Simulation summary

r2SCAN+rVV10//PBE0-D3(BJ) predicts that the gas-phase reaction Al(Me-amd)I2 → Al(Me-amd)I + I (Me-amd: N,N'-dimethylacetamidinate) (remark: not checked against measurements) has a reaction enthalpy at 298 K of 348.8 kJ mol⁻¹.
TASK on r2SCAN geometries predicts that InGaZnO4 in the R3m structure with 11.1% Sb occupancy of the Ga positions (dopant density 1.4×10²¹ cm⁻³) (crystal with separate Ga and Zn layers, neutral dopants in a periodic supercell, undoped r2SCAN lattice parameters, without SOC) (remark: not checked against measurements) has a dopant-induced VB edge shift (host-core reference) of 0.011 eV, an unfolded spectral weight of the valence band maximum of 98 % and an atom-projected weight of Sb at the valence band edge E_V of 0.1 %.
r2SCAN gives the t-MoSi2(110)/Si-terminated 3C-SiC(111) coincidence interface containing interstitial O (areal solute density 1/0.71 nm⁻², commensurate 4:9 surface cells, θ = 0.1°, ε(SiC) = -2%, -2.3%) (remark: not checked against measurements; an idealized interface, with no sites tried inside the SiC) an energy of the solute at its most stable segregation site minus that at an interstitial site in bulk MoSi2 of -4.64 eV.
r2SCAN ΔSCF on r2SCAN+rVV10 geometries predicts that a Zr atom (bonded to 4 Cl, and to O of the surface) of intact adsorbed ZrCl4 on SiO2(101) (α-cristobalite, OSiMe3: 2.4 nm⁻², OH: 2.4 nm⁻²) (areal coverage of 0.61 per square nanometer) (remark: not checked against measurements; one of several forms of this termination; less sure for a transition metal in a compound) has a Zr 3d5/2 CLS relative to Zr coordinated to 4 Cl in an isolated ZrCl4 molecule of -1.48 eV, a Zr 3d5/2 CLS in the initial-state approximation, relative to Zr bonded to 4 Cl in an isolated ZrCl4 molecule of -0.51 eV and a core-hole screening part of the Zr 3d5/2 CLS relative to Zr coordinated to 4 Cl in an isolated ZrCl4 molecule of -0.97 eV.
HSE06-D3(BJ)//r2SCAN+rVV10 gives the reaction O-[C6H11]* + Hf(NMe2)4 → O-Hf(NMe2)3* + [C6H11]NMe2 (Hf(NMe2)4 = tetrakis(dimethylamido)hafnium) at a full inhibitor layer of 3-hexyne (bound by hexyne + H* → C6H11*; 2.5 per nm²) on amorphous HfO2 with 6.7 OH/nm² (1.19 nm² of surface per supercell) (remark: not checked against measurements; one patch of a glass that a learned potential made) a reaction energy to the adsorbed products, relative to the separated reactants of -0.57 eV.
ωB97X-D3(BJ) predicts that gaseous AlOF2 (name: difluorooxoaluminium) has a net Hirshfeld charge on the Al atom of 0.82 e, a net Hirshfeld charge on the O atom of -0.25 e, a Hirshfeld partial charge on each fluorine atom of -0.28 e, a Hirshfeld spin density on Al of 0.05, a Hirshfeld spin density on O of 0.93 and a Hirshfeld spin on each F of 0.01.
rev-vdW-DF2 predicts that the elementary step chain-C6* → CCCC* + C2* on CoSi2(111) (Si termination) (chain-C6: a chain of bare carbon atoms) (remark: the surface itself rearranges) has a transition-state C–C bond length for the bond being broken of 2.25 angstrom, an abs(ν_imag) at the TS, rigid slab of 315 1/cm, a net Bader charge of the adsorbate at the transition state of -4.77 e and a zero-point energy contribution to the forward activation barrier of -0.07 eV.
RPBE//rev-vdW-DF2 predicts that CH3CCH* + O* → CH2CCH* + OH* on W(110) (remark: not checked against measurements) has a ΔE_r (each adsorbed species calculated separately) of 1.48 eV.